Simulation summary

## ordered NaTa0.5Nb0.5O3 [R3]
DFT (PBE) results
K0: 114 GPa

## sodium hexafluorobismuthate [Fm-3m], point defect Vac_Bi^{0}, 32-atom cell, from the pure elements
DFT (PBEsol) results
formation energy: 16.58 eV